{"formula": "C12H16Cl2CuN8", "sg": "No. 15", "xc": "r²SCAN+rVV10", "mean Bader effective charge QB of Cu [e]": 1.15, "mean Bader effective charge QB of C [e]": 0.29, "mean Bader effective charge QB of N [e]": -0.82, "mean Bader effective charge QB of H [e]": 0.22, "mean Bader effective charge QB of Cl [e]": -0.78}